DFT results

Calculations on antiparallel bilayer SnS2 with AbC AcB stacking (layers pressed together at 2 GPa, registry given from bottom to top, anions as capital letters) with optB86b-vdW (remark: not checked against measurements) yield an electrostatic potential step Δφ across the slab (vacuum above minus below) of 38.0 mV, an interlayer C-mode frequency (rigid-layer approximation) of 28.6 cm⁻¹, an interlayer breathing mode of rigid layers of 46.1 cm⁻¹ and an average electrostatic potential at the top-layer atoms relative to the bottom-layer atoms of 38.3 mV.

With LAK on r2SCAN geometries, we obtain for an O atom (bonded to 2 In, 1 Ga and 1 Zn; 3.71 Å from the defect) at interstitial H (charge -1; as a hydroxyl; nearest metals Ga at 2.4 Å, In at 2.6 Å, Zn at 2.9 Å, Ga at 3.1 Å and Ga at 3.3 Å) in amorphous indium gallium zinc oxide with an atomic ratio of In:Ga:Zn = 1:1:2 (remark: such values missed their lab check; a learned potential made the glass; metals trap two of the electrons, and in HSE06 such forms are almost never as stable as charge +1; includes a lasting rearrangement of the glass; the sign means little, as η is near 1) a nuclear quadrupole coupling constant C_Q of ¹⁷O of -3.01 MHz.

With HSE, we obtain for interstitial C in monoclinic HfO2 (P21/c) (net spin 1 μB at charge +3 and 0 μB at charge +2, in a metastable form at charge +2) (remark: one charge is never the lowest (negative U); such barriers missed their lab check, and real ones can be far lower) a classical e⁻ capture barrier (CCD curve crossing, q_initial = +3) of 0.47 eV and a Marcus electron-capture barrier, q = +3 of 0.30 eV.

Calculations on SiH2F2(ads) on Mo(110) with rev-vdW-DF2 (remark: this method missed its lab check on binding energies; some starts fell apart, so it may be short-lived) yield an adsorption Gibbs free energy ΔG_ads(T, p) at T = 200 °C and p = 10 Pa, harmonic approximation of -0.88 eV, an adsorption Gibbs free energy ΔG_ads(T, p) at T = 300 °C and p = 10 Pa, harmonic approximation of -0.63 eV and an adsorption Gibbs free energy ΔG_ads(T, p) at T = 400 °C and p = 10 Pa, harmonic approximation of -0.37 eV.

With r2SCAN with HSE06 band edges, we obtain for B in an interstitial position (B_i) in polar orthorhombic zirconium(IV) oxide (remark: a lower state may be missing; a further charge may be stable) an upper limit of the stable charge-state range of 3 e and a lowest stable charge state q of -1 e.

With ωB97M-V//r2SCAN+rVV10, we obtain for TiCl4 adsorbed on hydroxylated bixbyite Y2O3(111), with 3.1 bridging OH per nm² (coverage 0.52 per nm², intact) (remark: not checked against measurements; at best metastable, as a reacted form is lower in r2SCAN+rVV10) a ΔE_ads (negative means binding) of -3.45 eV.

Calculations on InP (F-43m) with Si on 3.7% of the In sites (7.3×10²⁰ cm⁻³) (periodic array of neutral dopants, at the undoped r2SCAN+rVV10 lattice, no spin-orbit coupling) with r²SCAN (remark: not checked against measurements; the band is ill-defined at some k-points; the Fermi level is uncertain; the sampled k-points may miss some valleys) yield a Fermi level position above the CBM of 0.982 eV.

Calculations on the polar dissociation of an isolated WCl5(NCO) molecule to WCl5⁺ and NCO⁻ by electron impact with B2GP-PLYP-D3(BJ)//ωB97X-D3(BJ) (remark: not checked against measurements) yield a thermodynamic energy threshold E_thr at 0 K of 7.79 eV.

Calculations on an unsupported 4-cation-layer slab model of the rutile (P42/mnm) TiO2 (110) surface (2×1 slab, coverage of 4 H2O per 38 Å² on each face) with one-shot HSE06 on r2SCAN+rVV10 orbitals and geometries (remark: not checked against measurements; some molecules are loosely bound and turn easily; sensitive to the arrangement of H) yield an ionisation potential shift relative to the clean slab (measured from the bulk valence band maximum, averaged over the two faces) of -1.03 eV.

Calculations on the asymmetric 87° grain boundary (1 -1 4)/(-1 1 -1) in L10 TiAl with GGA-PBEsol (remark: not checked against measurements; sensitive to the k-points) yield a grain boundary energy of 1.28 J/m².

Calculations on N on O's site next to interstitial F in bixbyite In2O3 (Ia-3) (charge -1, spin 1/2, about C1 symmetry, nucleus: In with 5 O at 2.12 to 2.27 Å and 1 F at 2.22 Å, 2.57 Å from the atom with the most spin) with HSE (remark: a lower, rearranged state exists; the isotropic part lacks core polarization) yield a smallest-magnitude principal component of the indium-115 hyperfine interaction of -158 MHz, a principal ¹¹⁵In hyperfine coupling constant of intermediate magnitude of -194 MHz and a ¹¹⁵In hyperfine A-tensor eigenvalue with the largest absolute value of -195 MHz.

Calculations on polar orthorhombic (Pca21) HfO2 with Ba on 3.12% of the cation sites and compensating vacancies on 1.56% of the O sites (single-domain (111) epitaxial film at +1% in-plane biaxial strain, single Hf31BaO63 SQS, 1 ∥ long axis, 3 ∥ polarization defined relative to the fluorite phase) with GGA-PBEsol (remark: not checked against measurements) yield an elastic stiffness constant C44 of 85 GPa, an elastic stiffness constant C55 of 77 GPa and an elastic stiffness constant C66 of 112 GPa.

Calculations on CF3 on the 2×1 reconstructed Si(100) surface terminated by one H per dimer atom (coverage 0.85 per nm², reacted: split into CF2 (on Si) and F (on Si), 1 C-F bond opened) with RPBE-D3//r2SCAN+rVV10 (remark: not checked against measurements; other products may be lower) yield a ΔE_ads, reactive, from the gas phase (exothermic < 0) of -1.45 eV.

Calculations on the gas-phase reaction Co(nacnac)3 → Co(nacnac)2 + nacnac (nacnac: N,N'-dimethyl-2,4-pentanediiminato) with ωB97M(2)//PBE0-D3(BJ) (remark: not checked against measurements; the functionals disagree widely; far from the other functionals) yield a bond dissociation enthalpy (BDE) at 298 K of 230.4 kJ mol⁻¹.

Calculations on a substitutional Er impurity at the Si site (ErSi) in beta-trisilicon tetranitride (net charge -1 e) with r²SCAN yield an Er-N bond length (2 nearest N atoms) of 2.08 Å, a force constant k of the Er–N stretch (2 nearest N atoms) of 16.3 eV/Å², an interatomic distance r(Er–N) to the 3rd through 4th closest N atoms of 2.09 Å and a spring constant for stretching between erbium and the 3rd to 4th closest nitrogen atoms of 14.9 eV/Å².

Calculations on an O atom (bonded to 3 In and 1 Zn; 3.62 Å from the defect) at interstitial H (charge -1; as H on metal; nearest metals Ga at 1.8 Å, Zn at 1.8 Å, Zn at 2.0 Å, Ga at 2.7 Å and In at 3.5 Å) in amorphous InGaZnO4 generated with a cooling rate of 270 K/ps with LAK on r2SCAN geometries (remark: such values missed their lab check; a learned potential made the glass; usually not the lowest form at this charge) yield a nuclear quadrupole coupling constant C_Q of ¹⁷O of 1.83 MHz.